Formula & Symmetry & Method & Second-order elastic constant C44 [GPa] & Isotropic Poisson ratio (VRH) & Speed of sound (longitudinal, polycrystalline) [km s⁻¹] & Transverse acoustic velocity v_T in polycrystalline form [km s⁻¹] & Elastic Debye temperature θ_D [K] \\
\hline
FeCo2Ni & I-4m2 & PET-OMat-S (machine-learned potential) & 126.5 & 0.306 & 5.705 & 3.015 & 450.7 \\